{"formula": "rutile magnesium fluoride", "sg": "P42/mnm", "case": "Se_F defect", "xc": "HSE", "shortest Se–F bond length, q = +2 [Å]": 1.96, "Se displacement from the ideal lattice site, charge state +2 [Å]": 1.46, "shortest Se–F bond length, q = +1 [Å]": 2.43, "Se displacement from the ideal lattice site, charge state +1 [Å]": 0.68, "shortest Se–Mg bond length, q = 0 [Å]": 2.35, "Se displacement from the ideal lattice site, charge state 0 [Å]": 0.13}